Simulation summary

B2 VMn
functional: PET-OMat-S (machine-learned potential)
polycrystalline longitudinal sound velocity: 7.113 km s⁻¹
isotropic aggregate VS: 3.942 km s⁻¹
Debye temperature from elastic constants: 573.5 K

CuAu-ordered InGaSb2
functional: PBEsol
remark: doubtful: the run may have ended in a false, metastable or unconverged electronic or spin state
polycrystalline longitudinal sound velocity: 3.693 km s⁻¹
isotropic aggregate VS: 2.003 km s⁻¹
Debye temperature from elastic constants: 210.5 K

Mn3InC [Pm-3m]
functional: MACE-MPA-0 (machine-learned potential)
polycrystalline longitudinal sound velocity: 5.714 km s⁻¹
isotropic aggregate VS: 3.262 km s⁻¹
Debye temperature from elastic constants: 462.8 K

VHf [Pm-3m]
functional: CHGNet 0.3.0 (machine-learned potential)
remark: not the ground state
polycrystalline longitudinal sound velocity: 4.196 km s⁻¹
isotropic aggregate VS: 1.344 km s⁻¹
Debye temperature from elastic constants: 174.3 K

cubic diamond (C)
functional: non-SCC DFTB (tight binding)
polycrystalline longitudinal sound velocity: 18.61 km s⁻¹
isotropic aggregate VS: 12.49 km s⁻¹
Debye temperature from elastic constants: 2277 K
observed: longitudinal speed of sound = 18200 m/s (diamond, natural diamond), transverse speed of sound = 12300 m/s (diamond), Debye temperature = 2230 K (diamond, limit as T approaches 0 K)

rock-salt SnS [Fm-3m]
functional: PBE
polycrystalline longitudinal sound velocity: 4.341 km s⁻¹
isotropic aggregate VS: 2.471 km s⁻¹
Debye temperature from elastic constants: 279.6 K
observed: SnS (Pnma): longitudinal speed of sound = 3715 m/s (ultrasonic pulse echo), transverse speed of sound = 1.701 km/s (ultrasonic pulse echo), Debye temperature = 190 K (effective lattice temperature seen by Sn, high-temperature region, 119Sn Mössbauer recoil-free fraction)

KAlHf2O6 [Fm-3m]
functional: MACE-MPA-0 (machine-learned potential)
polycrystalline longitudinal sound velocity: 6.157 km s⁻¹
isotropic aggregate VS: 3.293 km s⁻¹
Debye temperature from elastic constants: 453.6 K

BaSrZr2O6 [R3m]
functional: rigid-ion Morse (force field)
remark: doubtful
polycrystalline longitudinal sound velocity: 7.447 km s⁻¹
isotropic aggregate VS: 4.233 km s⁻¹
Debye temperature from elastic constants: 573.4 K

diamond-cubic Ge [Fd-3m]
functional: PBEsol
polycrystalline longitudinal sound velocity: 5.052 km s⁻¹
isotropic aggregate VS: 3.002 km s⁻¹
Debye temperature from elastic constants: 345.9 K
observed: longitudinal speed of sound = 5.41 km/s, transverse speed of sound = 3.2 km/s (cubic), Debye temperature = 366 K (cubic, 300 K)

NaTl3 [Pm-3m]
functional: MACE-MPA-0 (machine-learned potential)
polycrystalline longitudinal sound velocity: 1.769 km s⁻¹
isotropic aggregate VS: 0.769 km s⁻¹
Debye temperature from elastic constants: 83.70 K

CrHfN2 [P4/mmm]
functional: r²SCAN
polycrystalline longitudinal sound velocity: 6.857 km s⁻¹
isotropic aggregate VS: 4.102 km s⁻¹
Debye temperature from elastic constants: 615.7 K

Ca2TiSnO6 [Fm-3m]
functional: MACE-MPA-0+D3(BJ) (machine-learned potential)
polycrystalline longitudinal sound velocity: 7.438 km s⁻¹
isotropic aggregate VS: 3.614 km s⁻¹
Debye temperature from elastic constants: 523.0 K

pyrite-type PtAs2
functional: MACE-MPA-0 (machine-learned potential)
polycrystalline longitudinal sound velocity: 4.772 km s⁻¹
isotropic aggregate VS: 2.621 km s⁻¹
Debye temperature from elastic constants: 329.6 K
observed: Debye temperature = 325 K (approximate)

L12 Ni3Pd [Pm-3m]
functional: EAM (force field)
polycrystalline longitudinal sound velocity: 4.965 km s⁻¹
isotropic aggregate VS: 2.533 km s⁻¹
Debye temperature from elastic constants: 368.9 K

AgCo3 [Pm-3m]
functional: MACE-MPA-0 (machine-learned potential)
polycrystalline longitudinal sound velocity: 5.325 km s⁻¹
isotropic aggregate VS: 2.801 km s⁻¹
Debye temperature from elastic constants: 400.4 K

rock-salt BaS [Fm-3m]
functional: MACE-MPA-0+D3(BJ) (machine-learned potential)
polycrystalline longitudinal sound velocity: 4.348 km s⁻¹
isotropic aggregate VS: 2.490 km s⁻¹
Debye temperature from elastic constants: 257.4 K

antiperovskite Sc3InC
functional: PET-OMat-S (machine-learned potential)
polycrystalline longitudinal sound velocity: 6.636 km s⁻¹
isotropic aggregate VS: 4.184 km s⁻¹
Debye temperature from elastic constants: 514.5 K

MoCo2 [Fd-3m]
functional: EAM (force field)
polycrystalline longitudinal sound velocity: 5.451 km s⁻¹
isotropic aggregate VS: 2.779 km s⁻¹
Debye temperature from elastic constants: 393.9 K

CuAl2Se4 [Fd-3m]
functional: SevenNet-l3i5 (machine-learned potential)
polycrystalline longitudinal sound velocity: 4.475 km s⁻¹
isotropic aggregate VS: 2.066 km s⁻¹
Debye temperature from elastic constants: 251.3 K

face-centered cubic Pt
functional: PBEsol
remark: doubtful
polycrystalline longitudinal sound velocity: 4.211 km s⁻¹
observed: longitudinal speed of sound = 3.96 km/s (polycrystal, 293 K)

KI [Fm-3m]
functional: PET-OMAD-S+D3(BJ) (machine-learned potential)
polycrystalline longitudinal sound velocity: 2.640 km s⁻¹
isotropic aggregate VS: 1.359 km s⁻¹
Debye temperature from elastic constants: 132.7 K
observed: longitudinal speed of sound = 2.57 km/s (298 K), transverse speed of sound = 1.371 km/s (NaCl structure, polycrystal, derived from elastic constants and density, VRH average), Debye temperature = 132 K (cubic)

B1 CdS
functional: PBEsol
polycrystalline longitudinal sound velocity: 4.716 km s⁻¹
isotropic aggregate VS: 2.503 km s⁻¹
Debye temperature from elastic constants: 308.8 K
observed: CdS (P63mc): longitudinal speed of sound = 4.47 km/s, transverse speed of sound = 1.8 km/s (300 K); CdS (wurtzite, P63mc): Debye temperature = 215 K (calorimetric, low-temperature limit)

B1 InN
functional: WC
polycrystalline longitudinal sound velocity: 6.090 km s⁻¹
isotropic aggregate VS: 3.489 km s⁻¹
Debye temperature from elastic constants: 496.4 K
observed: InN (P63mc): Debye temperature = 660 K (298 K)

cubic perovskite PbMoO3 [Pm-3m]
functional: PET-OMat-S (machine-learned potential)
polycrystalline longitudinal sound velocity: 4.978 km s⁻¹
isotropic aggregate VS: 2.224 km s⁻¹
Debye temperature from elastic constants: 312.5 K